Simulation summary

Ru (0001) on top of BiOCl (001) by r²SCAN+rVV10 with HSE06 band edges => electron barrier -0.05 eV
Zn<sub>3</sub>P<sub>2</sub> (100) [P4<sub>2</sub>/nmc]/YScO<sub>3</sub> (001) [Pnma] by r²SCAN+rVV10 with HSE06 band edges => valence offset (film less substrate) 2.40 eV, conduction offset (film less substrate) -2.73 eV